compound	system	functional	maximum Al–N bond distance in the adsorbate [Å]	maximum C–N bond distance in the adsorbate [Å]
Al(Me-amd)(C2H5) adsorbed on Al/Cu-terminated η2-CuAl(001) (axes b < c < a)	Me-amd: N,N'-dimethylacetamidinate	rev-vdW-DF2	1.97	1.55